crystal, case, theory, remark, result
"gallium zinc oxide (amorphous, 1 Ga per 1 Zn)", "Ga atom (bonded to 4 O; 3.86 Å from the defect) at an O vacancy holding one H (charge +1; as H on metal; the missing O was bonded to 2 Ga and 2 Zn; nearest metals Ga at 1.8 Å, Ga at 2.1 Å, Zn at 2.4 Å, Zn at 2.4 Å and Zn at 3.5 Å)", HSE06 on r2SCAN geometries, such values missed their lab check; a learned potential made the glass, C_Q(⁷¹Ga) -24.9 MHz
"gallium zinc oxide (amorphous, 5 Ga per 1 Zn)", "Ga atom (bonded to 4 O at 1.83 to 1.87 Å), pristine, quenched model 6", LAK on r2SCAN geometries, such values missed their lab check; a learned potential made the glass, C_Q(⁷¹Ga) -11.7 MHz
amorphous Ga2O3, "Ga atom (bonded to 4 O at 1.82 to 1.86 Å) (the lower in coupling of 2 such), defect-free, quenched sample 8", LAK on r2SCAN geometries, such values missed their lab check; a learned potential made the glass, C_Q(⁷¹Ga) -13.7 MHz
amorphous indium gallium zinc oxide with an atomic ratio of In:Ga:Zn = 3:2:1, "Ga atom (bonded to 4 O at 1.82 to 1.88 Å), pristine, quenched model 8", LAK on r2SCAN geometries, "such values missed their lab check; a learned potential made the glass; the sign means little, as η is near 1", C_Q(⁷¹Ga) 14.7 MHz
amorphous In-Ga-Zn oxide (In:Ga:Zn = 1:2:1), "Ga atom (bonded to 5 O; to 4 O without the defect; 2.51 Å from the defect) at interstitial H (charge +1; as a hydroxyl; nearest metals Ga at 2.5 Å, Ga at 2.5 Å, Zn at 2.9 Å, In at 3.0 Å and In at 3.9 Å)", LAK on r2SCAN geometries, "such values missed their lab check; a learned potential made the glass; the sign means little, as η is near 1", C_Q(⁷¹Ga) -20.6 MHz
amorphous In-Ga oxide (In:Ga = 1:5), "Ga atom (bonded to 4 O; 3.92 Å from the defect) at an O vacancy holding one H (charge +1; as H on metal; the missing O was bonded to 3 Ga; nearest metals Ga at 1.9 Å, Ga at 2.2 Å, Ga at 2.5 Å, Ga at 3.4 Å and Ga at 3.4 Å)", LAK on r2SCAN geometries, such values missed their lab check; a learned potential made the glass; includes a lasting rearrangement of the glass, C_Q(⁷¹Ga) -22.3 MHz
amorphous Ga-Zn oxide (Ga:Zn = 1:2), "Ga atom (bonded to 4 O; 3.37 Å from the defect) at interstitial H (charge -1; as a hydroxyl; nearest metals Zn at 2.5 Å, Zn at 2.6 Å, Ga at 2.7 Å, Zn at 2.7 Å and Ga at 2.7 Å)", LAK on r2SCAN geometries, "such values missed their lab check; a learned potential made the glass; metals trap two of the electrons, and in HSE06 such forms are almost never as stable as charge +1; includes a lasting rearrangement of the glass", C_Q(⁷¹Ga) -9.9 MHz
"indium gallium oxide (amorphous, 3 In per 1 Ga)", "Ga atom (bonded to 5 O; 2.45 Å from the defect) at an O vacancy holding one H (charge +1; as H on metal; the missing O was bonded to 3 In and 1 Ga; nearest metals In at 2.1 Å, In at 2.1 Å, Ga at 2.4 Å, In at 2.6 Å and In at 3.6 Å)", LAK on r2SCAN geometries, such values missed their lab check; a learned potential made the glass, C_Q(⁷¹Ga) 38.3 MHz
"gallium zinc oxide (amorphous, 2 Ga per 1 Zn)", "Ga atom (bonded to 5 O; 3.62 Å from the defect) at an O vacancy with one H 2.2 Å away (charge -1; as H on metal; the missing O was bonded to 2 Ga and 1 Zn; the metals nearest to the vacant site are Ga at 1.2 Å, Zn at 1.9 Å, Ga at 2.4 Å, Ga at 2.7 Å and Zn at 3.1 Å)", LAK on r2SCAN geometries, such values missed their lab check; a learned potential made the glass; metals trap two of the electrons, C_Q(⁷¹Ga) 12.1 MHz
amorphous In-Ga oxide (In:Ga = 1:2), "Ga atom (bonded to 4 O; 3.26 Å from the defect) at an O vacancy holding two H (charge 0; as two H on metals; the missing O was bonded to 3 Ga; nearest metals Ga at 1.9 Å, Ga at 2.3 Å, Ga at 2.4 Å, Ga at 2.9 Å and Ga at 3.0 Å)", LAK on r2SCAN geometries, "such values missed their lab check; a learned potential made the glass; the sign means little, as η is near 1", C_Q(⁷¹Ga) 22.0 MHz
amorphous indium gallium zinc oxide with an atomic ratio of In:Ga:Zn = 1:1:2, "Ga atom (bonded to 4 O; 2.70 Å from the defect) at an O vacancy (charge +2; the missing O was bonded to 1 Ga and 3 Zn; nearest metals Zn at 2.2 Å, Zn at 2.3 Å, Zn at 2.3 Å, Ga at 2.7 Å and Zn at 3.2 Å)", DFT-r2SCAN, such values missed their lab check; a learned potential made the glass, C_Q(⁷¹Ga) -23.1 MHz; ηQ 0.52
"indium gallium oxide (amorphous, 2 In per 1 Ga)", "Ga atom (bonded to 4 O at 1.83 to 1.89 Å) (the lower in coupling of 2 such), pristine, quenched model 3", LAK on r2SCAN geometries, such values missed their lab check; a learned potential made the glass, C_Q(⁷¹Ga) -16.2 MHz